Computed values

formula, system, method, remark, result
alpha-alumina, "C substitutional on O, charge 0, spin 1, about C2 symmetry, nucleus: Al with 5 O at 1.83 to 2.06 Å and 1 C at 2.09 Å, 2.09 Å from the atom with the most spin, mean of 2 alike", PBEsol on HSE06 geometries, "the sign means little, as η is near 1", quadrupole coupling constant C_Q(²⁷Al) -4.16 MHz
AlN (aluminum nitride), "B substitutional on Al paired with an Al vacancy defect, charge 0, spin 3/2, about C1 symmetry, nucleus: Al with 4 N at 1.87 to 1.93 Å, 1.93 Å from the atom with the most spin", r²SCAN on HSE06 geometries, -, quadrupole coupling constant C_Q(²⁷Al) 4.31 MHz; Voronoi spin population of the atom -0.003 electrons